Simulation summary

clean Si(001)-2×1, reaction Si3H8(g) → SiH(SiH3)2* + H* (dissociative adsorption) at neighbouring atoms of two dimers in one row (bare Si and bare Si), 2.36 nm² cell | r2SCAN+rVV10 (remark: a state with two lone dangling bonds may have a lower, spin-polarized form) | ΔZPE of reaction (separated reactants → product) 0.03 eV
Si0.5Ge0.5(100)-(2×1), with one F on each dimer atom, etch step H(g) → H (on the site's own Si), with the surface's Ge-Si parted (the first reaction of H• near the Si-Ge dimer bond of (*Ge)2(*GeF)SiF), at a site where one Si atom starts bonded to F at 1.59, Ge at 2.38, Ge at 2.39, Ge at 2.46 Å, 1.22 nm² cell | r2SCAN+rVV10 (remark: its electronic state is in doubt; one random arrangement of the alloy) | ΔZPE of reaction (separated reactants → product) 0.20 eV
Rh(111) with 4.0 F/nm² on the terrace, etch step *RhF2 + *F → RhF3(g) (the Rh is an adatom, and takes F from the terrace), lateral cell area of 0.99 nm² | r2SCAN+rVV10 (remark: its electronic state is in doubt; r2SCAN+rVV10's magnetism here may be an artefact; the open-shell product is less sure) | ZPE correction to the reaction energy with products fully separated -0.02 eV
adsorbate-free anatase TiO<sub>2</sub>(001), etch step F2(g) → F (on 1 O and 2 Ti) + F (on 1 Ti) (F2 breaking its F-F bond), lateral cell area of 1.28 nm² | r2SCAN+rVV10 | ΔZPE of reaction (separated reactants → product) 0.05 eV
Zn<sub>2</sub>SiO<sub>4</sub> in non-crystalline form, reaction Si-O + HF → Si-F + H-O of one molecule with one Si-O bond, scission of one typical 1.65 Å bond, first shell of attacked Si: 4 O, of departing O: 1 Si + 2 Zn, O-centered angles involving this bond 117° and 134° | r2SCAN+rVV10 (remark: a learned potential made the glass; other bonds change too) | ZPE-corrected minus uncorrected reaction energy (both measured from the free gas and the empty glass) 0.13 eV
α-cristobalite SiO2(101) with 4.9 single silanols per nm², etch step (*O)3Ti(OH) + HF(g) → (*O)3TiF + H2O(g) (HF replacing OH; Ti in place of the reacting Si atom), 1.63 nm² cell | r2SCAN+rVV10 | ΔZPE of reaction (isolated reactants to isolated products) 0.02 eV
a-SiC:H (42 at.% H, Si<sub>40</sub>C<sub>44</sub>H<sub>60</sub>), reaction Si-Si + HCl → Si-Cl + H-Si of one molecule with one Si-Si bond, at one 2.4 Å bond selected for low transition-state energy, attacked Si coordinated by 3 C and 1 Si, leaving Si by 3 C and 1 Si, its other bonds at 96°, 101° and 118° to the breaking bond | r2SCAN+rVV10 (remark: the glass is a bond-switching model; other bonds change too) | ZPE-corrected minus uncorrected reaction energy (both measured from the free gas and the empty glass) 0.09 eV
H-terminated Ge(100)-(2×1) (one H per dimer atom), etch step (*Ge)2(*GeH)GeH + H(g) → (*Ge)2GeH2 + *GeH• (H• breaking the Ge-Ge dimer bond), periodic slab with a lateral area of 1.28 nm² | r2SCAN+rVV10 | ΔZPE of reaction, from isolated reactants to product 0.17 eV
Re(0001) with 8.6 O per nm² on its terrace, etch step *ReO + *O → ReO2(g) (the Re is an adatom, and takes O from the terrace), 1.05 nm² cell | r2SCAN+rVV10 (remark: the open-shell product is less sure) | ZPE correction to the reaction energy with products fully separated -0.04 eV
Mo(110) with 0.9 F/nm² on the terrace, etch step *MoOF + *F → MoOF2(g) (the Mo is an adatom, and takes F from the terrace), lateral cell area of 1.12 nm² | r2SCAN+rVV10 (remark: the open-shell product is less sure) | ZPE correction to the reaction energy with products fully separated -0.03 eV
otherwise H-terminated 4H-SiC(0001) with bilayer steps, reaction SiHCl(g) → SiHCl* (addition to dangling bonds; the Si atom bridges the two sites) at an atom of a step's edge and the lower terrace's nearest (bare C and bare Si), 2.62 nm² slab cell | r2SCAN+rVV10 | ΔZPE of reaction (separated reactants → product) 0.14 eV
clean In<sub>2</sub>O<sub>3</sub>(111), bixbyite (D5_3) structure, ligand transfer O* + CCl4 → O-CCl3* + Cl*, which hands Cl to a top In atom (originally bonded to 5 O), lateral cell area of 1.78 nm² | r2SCAN+rVV10 (remark: the ligand ends on another atom) | ΔZPE of reaction (separated reactants → product) 0.04 eV
bare Ru(0001), reaction SiCl4 → SiCl3* + Cl* (dissociative adsorption), 1.01 nm² cell | r2SCAN+rVV10 (remark: other bonds change too) | ΔZPE of reaction (separated reactants → product) 0.00 eV
Hf<sub>2</sub>Si<sub>2</sub>O<sub>5</sub>N<sub>2</sub> in non-crystalline form, reaction Si-O + HF → Si-F + H-O of one molecule with one Si-O bond, attack at the Si of one SiO3N1 unit, 1.62 Å bond picked for low saddle-point energy, leaving O shared by 2 Si with a bridging angle of 132° | r2SCAN+rVV10 (remark: a learned potential made the glass; other bonds change too; the molecule splits at another bond first; the attacked bond doesn't fully break) | ZPE-corrected minus uncorrected reaction energy (both measured from the free gas and the empty glass) 0.10 eV
hydroxylated wurtzite ZnO(0001), with 5.6 bridging OH per nm², etch step *Zn + *OH + HF(g) → *Zn-F + H2O(g) (HF turning OH into H2O), lateral cell area of 1.08 nm² | r2SCAN+rVV10 (remark: the polar slab has an unscreened field) | ΔZPE of reaction (separated reactants → separated products) 0.03 eV
GaF<sub>3</sub>(01-12) at its fivefold site, ligand transfer F* + BCl3 → Cl* + BFCl2, which hands Cl to a top Ga atom (originally bonded to 5 F), lateral cell area of 2.01 nm² | r2SCAN+rVV10 (remark: the ligand ends on another atom) | ΔZPE of reaction (separated reactants → separated products) 0.02 eV
TiN(100) at zero adsorbate coverage, etch step SF6(g) → 2 F (each on 1 Ti) + SF4 (on 1 Ti), where the SF4 is held only through its F, with no bond from its S to the surface (SF6 breaking its S-F bond), lateral cell area of 1.16 nm² | r2SCAN+rVV10 | ΔZPE of reaction (separated reactants → product) -0.14 eV
clean (10-10) face of GaN, reaction NH3(g) → NH2* + H* (dissociative adsorption; NH2 goes to the Al atom and H to the N atom) at two bonded surface atoms (bare Al and bare N), 1.32 nm² slab cell | r2SCAN+rVV10 (remark: a state may be no true minimum) | ΔZPE of reaction (separated reactants → product) 0.05 eV
fluorinated monoclinic HfO2(-111), with 18.3 F per nm², ligand transfer F* + SiCl3(CH3) → Cl* + SiFCl2(CH3), which hands Cl to a top Hf atom (originally bonded to 5 F and 3 O), 1.31 nm² cell | r2SCAN+rVV10 (remark: the product has a lower form; the starting site has a lower form; the surface is metastable, as it has a lower form) | ΔZPE of reaction (separated reactants → separated products) 0.01 eV
(10-10) surface of AlN with one OH bonded to each outermost aluminum atom and one H to each outermost nitrogen atom, etch step *Al + *OH + HCl(g) → *Al-Cl + H2O(g) (HCl turning OH into H2O), periodic slab with a lateral area of 0.93 nm² | r2SCAN+rVV10 (remark: the surface is metastable, as it has a lower form) | ΔZPE of reaction (isolated reactants to isolated products) 0.05 eV
pristine Ir(111) surface, reaction CoCp(CO)2 → Co(C5H5)(CO)* + CO* (dissociative adsorption), 1.02 nm² slab cell | r2SCAN+rVV10 (remark: other bonds change too) | ΔZPE of reaction (separated reactants → product) 0.00 eV
otherwise bare Si(001)-2×1 surface with a full top layer of Sb atoms, reaction Sn (adatom) + Sb (top layer) → Sn (top layer) + Sb (adatom) (an adatom's exchange into the top layer), 2.36 nm² slab cell | r2SCAN+rVV10 (remark: the path was followed in a higher electronic state) | change in zero-point energy on reaction 0.01 eV
phosphosilicate glass with one P to eight Si (modelled as Si32P4O74), reaction P-O + H2O → P-OH + H-O of one molecule with one P-O bond, at one 1.54 Å bond picked as typical, with the attacked P bonded to 4 O, and the leaving O to 1 P and 1 Si at an angle of 157° to the bond | r2SCAN+rVV10 (remark: the glass is a bond-switching model) | ZPE-corrected minus uncorrected reaction energy (both measured from the free gas and the empty glass) 0.12 eV
pristine W(110) surface, reaction MoOCl4 → MoOCl3* + Cl* (dissociative adsorption), 1.13 nm² slab cell | r2SCAN+rVV10 | ΔZPE of reaction (separated reactants → product) 0.02 eV
La<sub>2</sub>Si<sub>2</sub>O<sub>7</sub> in non-crystalline form, reaction La-O + HF → La-F + H-O of one molecule with one La-O bond, attack at the La of one LaO7 unit, on a typical 2.51 Å bond whose leaving O is linked to 1 Si and 2 La at 97° and 136° to it | r2SCAN+rVV10 (remark: a learned potential made the glass; other bonds change too; the molecule falls apart with no barrier) | ZPE-corrected minus uncorrected reaction energy (both measured from the free gas and the empty glass) 0.11 eV
RuAl(110) with 9.0 F per nm² on its terrace, etch step *AlF2 + *F → AlF3(g) (the Al is an adatom, and takes F from the terrace), 1.00 nm² cell | r2SCAN+rVV10 (remark: its electronic state is in doubt; other bonds change too; r2SCAN+rVV10's magnetism here may be an artefact) | ZPE correction to the reaction energy with products fully separated -0.02 eV
hydroxylated α-Al<sub>2</sub>O<sub>3</sub>(0001) with 15.3 bridging OH/nm², reaction O-H* + Hf(NEt2)4 → O-Hf(NEt2)3* + HNEt2 (first ligand exchange), 1.37 nm² slab cell | r2SCAN+rVV10 (remark: other bonds change too) | ΔZPE of reaction (separated reactants → separated products) 0.00 eV
SiBCN glass (H atomic fraction 8%, model stoichiometry Si<sub>28</sub>B<sub>24</sub>N<sub>54</sub>C<sub>8</sub>H<sub>10</sub>), reaction Si-C + HF → Si-F + H-C of one molecule with one Si-C bond, at one 1.77 Å bond picked for a low product, with the attacked Si bonded to 2 N and 1 C, and the leaving C to 1 B and 2 Si at angles of 110° and 117° to the bond | r2SCAN+rVV10 (remark: the glass is a bond-switching model; other bonds change too; this glass's gap and easiest reactions may be those of defects; the molecule splits at another bond first; the attacked bond doesn't fully break) | ZPE-corrected minus uncorrected reaction energy (both measured from the free gas and the empty glass) 0.12 eV
bare β-Si3N4(0001), reaction Si2Cl6 → SiCl3* + SiCl3* (dissociative adsorption; SiCl3 = trichlorosilyl), periodic cell with a 1.50 nm² cross section | r2SCAN+rVV10 (remark: other bonds change too) | zero-point correction to the reaction energy (from the separated reactants to the product) 0.07 eV
Nb(110) with 0.8 F/nm² on the terrace, etch step *NbF3 + *F → NbF4(g) (the Nb is an adatom, and takes F from the terrace), lateral cell area of 1.23 nm² | r2SCAN+rVV10 (remark: the open-shell product is less sure) | ZPE correction to the reaction energy with products fully separated -0.04 eV